DFT results

* SrAuBi (space group P4/nmm): WC (remark: doubtful: it includes the strain energy of another functional's geometry) relative energy vs. the P6̄m2 polymorph 44.83 meV/atom
* NiSeO₃ (space group Pnma), -4.5% (001) biaxial strain, out-of-plane dimension fixed: HSE06 (remark: not the ground state) theoretical bandgap 4.20 eV
* Cd₂InVAs₄ (space group I4̄), (001) plane strained biaxially by +1.5%: PBEsol+DMFT maximum long-time d-shell magnetic moment in the paramagnetic phase 0.096 μB, largest unscreened (instantaneous) d-shell local moment 1.817 μB, mass enhancement m*/m 1.126
* Ti₄CoNiAl₅ (space group Pm), (010) plane strained biaxially by -2%: EAM (force field) (remark: doubtful: it relaxed to a cell whose proportions differ from the given one's by over 8%) atomic volume 16.1 A^3/atom